{"formula": "GaN", "case": "Mg interstitial, defects of charge +2 at 1×10²⁰ cm⁻³, no scattering by free electrons or holes, mean over crystal directions", "xc": "r2SCAN + T-matrix and Boltzmann transport", "remark": "this method missed its lab check on dopants that give free carriers; the defect's scattering is probably a little low", "lattice thermal conductivity at 200 K [W/(m K)]": 194, "lattice thermal conductivity at 400 K [W/(m K)]": 91.2, "lattice thermal conductivity at 600 K [W/(m K)]": 63.1}
{"formula": "gas-phase dissociation MgCp(SMe) → MgCp + SMe", "xc": "B2GP-PLYP-D3(BJ)//ωB97X-D3(BJ)", "remark": "not checked against measurements", "bond dissociation energy at 0 K [eV]": 3.23}
{"formula": "the gas-phase reaction IrF3 → IrF2 + F", "xc": "ωB97M(2)//PBE0-D3(BJ)", "remark": "not checked against measurements", "bond dissociation enthalpy at 298 K [kJ/mol]": 302.2}
{"formula": "Si₂H₆/α-Al₂O₃(0001) adsorption system, fluorinated surface with 15.3 bridging fluorine atoms/nm²", "case": "not dissociated, surface concentration 0.73E14 cm-2", "xc": "r2SCAN+rVV10", "remark": "some Bader basins are ill defined", "net Bader charge on the adsorbate [e]": 0.02}
{"formula": "Ir(acac)3 adsorbed on Ir(111) precovered with 1.9 acac per nm²", "case": "1.61 nm² cell, acac: acetylacetonate", "xc": "rev-vdW-DF2", "remark": "this method missed its lab check on clean surfaces", "adsorption energy (negative if bound) [eV]": -1.05}
{"formula": "breaking of the Si-N bond of the SiN_x model cluster Si(NHSiH₃)(OH)₂-NHSiH₃ by the HF/H₃O⁺ pair in water", "case": "explicit solvation by 3 extra waters, 1 molar etchant in preassociated form, associative channel", "xc": "LC-ωPBE-D3(BJ)/SMD//B3LYP-D4", "remark": "this method missed its lab check; the change with temperature is unreliable; rough, as its top isn't a saddle; ωB97M-V's Si-N barriers are far below those from measured etch rates", "log10 of the Eyring rate per bond in s⁻¹ (80 °C, 1 mol/L of preassociated etchant)": 6.5}
{"formula": "SiO2 on Si3N4", "case": "N atom (bonded to 1 H at 1.01 Å and 2 Si at 1.71 to 1.75 Å; 5.1 Å from the defect's centre; 2.9 Å into the amorphous Si3N4 from the interface) at an N vacancy (charge 0; spin moment 1 μB; 5.8 Å into the amorphous Si3N4 from the interface) in a stack", "xc": "PBEsol ΔSCF on HSE06 geometries", "remark": "atoms' shifts narrowly missed their lab check; one small model of the interface; the mean of any spin-split line; atoms move off their sites", "core-level N 1s binding-energy shift (relative to the same atom without the defect) [eV]": 0.10}
{"formula": "2,2,6,6-tetramethyl-3,5-heptanedione (enol) adsorbed on TiN(111), with a full layer of NH in the places of the next N", "case": "not dissociated, surface concentration 0.68E14 cm-2", "xc": "vdW-DF2", "remark": "not checked against measurements; an idealized termination", "adsorption energy (negative if bound) [eV]": -0.73}
{"formula": "a-SiO₂ with an OH site density of 4.1 sites/nm²", "case": "HfI4 adsorbed on a full inhibitor layer of (dimethylamino)trimethylsilane (bound by SiMe3(NMe2) + H* → SiC3H9* + C2H7N; 2.8 per nm²), less one molecule per cell,, 1.45 nm² of surface per supercell", "xc": "ωB97M-V//r2SCAN+rVV10", "remark": "not checked against measurements; one patch of a glass that a learned potential made; the slab has a lower form", "molecular adsorption energy (negative if bound) [eV]": -0.97}
{"formula": "gaseous InCl3(OH2)⁺", "case": "doublet, cation of: aquatrichloroindium", "xc": "ωB97X-D3(BJ)", "zero-point energy [eV]": 0.758, "lowest harmonic wavenumber [cm-1]": 51, "highest harmonic wavenumber [cm-1]": 3868}
{"formula": "W(110) (clean surface)", "case": "reaction HfCl4 → HfCl3* + Cl* at a full inhibitor layer of butylphosphonic acid (bound by BuPO3H2 → PC4H10O3* + ½ H2; 5.4 per nm²), 1.48 nm² of surface per supercell", "xc": "r2SCAN+rVV10", "remark": "not checked against measurements; the inhibitors move aside, over an unknown barrier; the top may be a constrained point on the way into the layer", "transition-state energy (relative to the separated reactants) [eV]": 1.17, "shift of the transition-state energy by the inhibitor (inhibited less uninhibited surface, each at its best site) [eV]": 4.19}
{"formula": "reaction SiHF(GeH₃)₂ + H₂O → SiF(OH)(GeH₃)₂ + H₂ in aqueous solution", "case": "1 M undissociated species in pure water, implicit solvent only", "xc": "LC-ωPBE-D3(BJ)/SMD//B3LYP-D4", "remark": "checked against only a few measurements", "Gibbs energy of reaction at 25 °C [kJ/mol]": -72.7}